First-principles data

Compound, Case, Functional, Remark, Result
a-InGaZnO (In:Ga:Zn = 1:3:2), "Zn atom (bonded to 5 O at 1.94 to 2.25 Å), melt-quench model no. 1, without defects", r2SCAN, such values missed their lab check; a learned potential made the glass, ⁶⁷Zn quadrupolar coupling constant C_Q -20.7 MHz; ηQ 0.45
a-InGaZnO (In:Ga:Zn = 4:2:3), "Zn atom (neighbours O at 1.90, 1.98 and 2.03 Å; H at 1.82 Å; nearest metal Zn at 3.02 Å; 1.82 Å from the defect) at an O vacancy holding one H (charge +1; as H on metal; the missing O was bonded to 2 In and 2 Zn; nearest metals Zn at 1.8 Å, Zn at 1.9 Å, In at 2.0 Å, In at 2.6 Å and In at 3.7 Å)", LAK on r2SCAN geometries, such values missed their lab check; a learned potential made the glass, ⁶⁷Zn quadrupolar coupling constant C_Q 24.2 MHz; ηQ 0.52
a-InGaZnO (In:Ga:Zn = 3:1:1), "Zn atom (bonded to 5 O; 3.92 Å from the defect) at an O vacancy holding two H (charge 0; as two H on metals; the missing O was bonded to 3 In; nearest metals In at 2.0 Å, In at 2.2 Å, In at 2.5 Å, Zn at 2.6 Å and In at 3.6 Å)", r2SCAN, such values missed their lab check; a learned potential made the glass, ⁶⁷Zn quadrupolar coupling constant C_Q 26.5 MHz; ηQ 0.69
melt-quenched amorphous InGaZnO4 (quench rate 270 K/ps), "Zn atom (bonded to 4 O; 2.44 Å from the defect) at interstitial H (charge -1; as a hydroxyl; nearest metals Zn at 2.4 Å, Zn at 2.4 Å, In at 2.5 Å, Ga at 2.6 Å and In at 2.6 Å)", r2SCAN, "such values missed their lab check; a learned potential made the glass; metals trap two of the electrons, and in HSE06 such forms are almost never as stable as charge +1", ⁶⁷Zn quadrupolar coupling constant C_Q -20.0 MHz; ηQ 0.88
a-InGaZnO (In:Ga:Zn = 3:2:1), "Zn atom (bonded to 5 O; 2.77 Å from the defect) at an O vacancy holding one H (charge -1; as H on metal; the missing O was bonded to 3 In and 1 Ga; nearest metals Ga at 1.6 Å, In at 1.7 Å, In at 2.3 Å, In at 2.5 Å and Ga at 3.7 Å)", LAK on r2SCAN geometries, "such values missed their lab check; a learned potential made the glass; it may ionize in a larger cell; metals trap two of the electrons, and in HSE06 such forms are almost never as stable as charge +1", ⁶⁷Zn quadrupolar coupling constant C_Q 19.8 MHz
amorphous Ga-Zn oxide (Ga:Zn = 1:2), "Zn atom (bonded to 4 O; 3.98 Å from the defect) at interstitial H (charge -1; as H on metal; nearest metals Zn at 1.6 Å, Zn at 1.8 Å, Ga at 2.8 Å, Ga at 2.9 Å and Ga at 3.1 Å)", LAK on r2SCAN geometries, such values missed their lab check; a learned potential made the glass; usually not the lowest form at this charge, ⁶⁷Zn quadrupolar coupling constant C_Q 23.8 MHz
a-InGaZnO (In:Ga:Zn = 2:1:1), "Zn atom (bonded to 4 O; 3.78 Å from the defect) at an O vacancy holding one H (charge +1; as H on metal; the missing O was bonded to 1 In, 1 Ga and 1 Zn; nearest metals Zn at 1.7 Å, In at 2.1 Å, Ga at 2.5 Å, Ga at 3.0 Å and Zn at 3.6 Å)", LAK on r2SCAN geometries, such values missed their lab check; a learned potential made the glass; includes a lasting rearrangement of the glass, ⁶⁷Zn quadrupolar coupling constant C_Q -20.3 MHz
a-InGaZnO (In:Ga:Zn = 2:3:1), "Zn atom (bonded to 4 O; 3.27 Å from the defect) at an O vacancy holding two H (charge +2; as one H on metal and a hydroxyl; the missing O was bonded to 1 In and 2 Ga; nearest metals Ga at 2.0 Å, In at 2.0 Å, Ga at 2.5 Å, Zn at 3.5 Å and Ga at 3.5 Å)", r2SCAN, such values missed their lab check; a learned potential made the glass, ⁶⁷Zn quadrupolar coupling constant C_Q 14.8 MHz; ηQ 0.42